DFT results

1. wurtzite gallium nitride, titanium interstitial (Ti(i)), charge +2, spin 1, about C3v symmetry, nucleus: N with 4 Ga at 1.91 to 1.95 Å, 4.14 Å from the atom with the most spin, mean of 3 alike: r²SCAN on HSE06 geometries ¹⁴N quadrupole coupling constant e²qQ/h 0.30 MHz, Voronoi spin population of the atom 0.005 electrons
2. gaseous GeMeF, name: fluoro(methyl)germanium: ωB97M-V without VV10//ωB97X-D3(BJ) (remark: not checked against measurements) average static electronic dipole polarizability 6.90 Å^3
3. bare Mo(110), surface Mo atom (bonded to 10 Mo, and to 2 C of the adsorbate; level with the adsorbate-free surface's top heavy atom; one of 2 alike) beside the adsorbed product of the step W(CO)5* → W(CO)4* + CO* (earlier: W(CO)6 dissociates at its bond to CO), coverage 0.89 per nm²: r²SCAN+rVV10 (remark: the product may have lower forms) shortest Mo–Mo bond length 2.63 Å, longest Mo-Mo bond distance 3.27 Å, smallest r(Mo–C) to the adsorbed species 2.13 Å, longest Mo–C(ads) bond length 2.20 Å
4. the reaction Al(CH3)* → Al* + CH3* on Al/Sc-terminated Al3Sc(111) precovered with 9.5 C per nm², 1.16 nm² cell: rev-vdW-DF2 (remark: this method puts whole depositions too far uphill; the surface itself rearranges; the layer rearranges into a higher form than its reference, and a lower one may exist; the layer rearranges into a lower form than its reference; an adsorbed state may be short-lived; the layer has a lower arrangement that the search missed; may include a further rebuilding of the surface; the products may have a lower form, or attract) reaction energy at infinite separation of the adsorbed species 1.19 eV
5. fcc nickel, substitutional zirconium (Zr(Ni)): RPBE (remark: this method missed its lab check) change in defect formation energy at -1.5% volumetric strain under hydrostatic deformation 170 meV, change in defect formation energy at +1.5% volumetric strain under hydrostatic deformation -162 meV, ΔEf at -2% biaxial strain in the (111) plane 329 meV, ΔEf at +2% biaxial strain in the (111) plane -300 meV, strain-induced shift in formation energy, uniaxial stress along [100], ε = -1% 31 meV, strain-induced shift in formation energy, uniaxial stress along [100], ε = +1% -32 meV
6. amorphous SiO2 with 4.1 OH per nm², reaction O-H* + Si3H8 → O-SiH(SiH3)2* + H2, 1.45 nm² cell, gas at 10 Pa: transition-state theory on ωB97M-V//r²SCAN+rVV10 (remark: not checked against measurements; one patch of a glass that a learned potential made; the slab has a lower form) log10 of the rate coefficient for desorption of the gaseous product in s⁻¹ at 250 °C 12.4
7. [Mn(C2H4O7P2)(H2O)4]²⁻ dianion in the aqueous phase, octahedral, sextet, ligand bound by 2 phosphoryl O, protonated at alcohol O; ligand, in any protonation state: 1-hydroxyethane-1,1-diphosphonate: ωB97M-V/SMD//B3LYP-D4 with no outer waters Wiberg bond order from Mn to the ligand's phosphoryl O 0.21, WBI_min(Mn–OH2) 0.13, highest Wiberg bond index (WBI) between Mn and a coordinated water molecule 0.14
8. vacancy-compensated Ca-doped Pca2₁ HfO2, Ca on 3.12% of cation sites and vacancies on 1.56% of O sites, (111) film with εxx = εyy = 0% in the film plane, one Hf31CaO63 SQS supercell, all polar units switched together via the tetragonal phase: GGA-PBEsol (remark: not checked against measurements) ferroelectric switching barrier 62.1 meV per formula unit, reaction energy of polarization switching, E_final − E_initial, without dopant rearrangement 15.4 meV per formula unit, spontaneous polarization Ps (half the switched charge along c) 49.9 μC/cm2